First-principles data

Q: What does r2SCAN give for MgNb2Rh3Bi3 (Cc)?
A: The elastic constant C44 is 50.1 GPa, the elastic constant C55 is 51.2 GPa, the elastic constant C66 is 52.4 GPa, the elastic constant C15 is 0.3 GPa, the elastic constant C25 is -0.4 GPa and the elastic constant C35 is -1.1 GPa.

Task: estimate the r2SCAN result for La7Ag3 (P63mc).
Answer: nearest-neighbour La–Ag distance 3.13 Å